First-principles data

At the rMS-RPBEl level, Pd$_{3}$Pt$_{2}$Ni$_{3}$ (R3m) (antiferromagnetic order between adjacent (11$\bar{2}$0) planes) shows an average DOS within approximately ±0.4 eV of the Fermi level of 1.104 states/eV per atom and a max. atomic spin moment m$_{s}$ of 0.979 Bohr magnetons.

At the HSE06 hybrid DFT level, Ti3Au3Zn3Al2Ga (P-1) (P-1 order with 44% unlike pairs) shows an average DOS within approximately ±0.4 eV of the Fermi level of 0.441 states/eV per atom.